{"formula": "bare W(110) surface", "case": "surface W atom (bonded to H and 10 W, and to Si of the adsorbate; level with the adsorbate-free surface's top heavy atom; one of 3 alike) beside intact adsorbed SiH4, adsorbed at an areal density of 0.88/nm²", "xc": "r2SCAN on r2SCAN+rVV10 geometries", "remark": "partly dissociated, with a bond stretched by over 18%; at best metastable, as a reacted form is lower", "Bader charge of W (ground state) [e]": 0.16, "Bader charge of W (with the core hole, counting its charge) [e]": -0.49}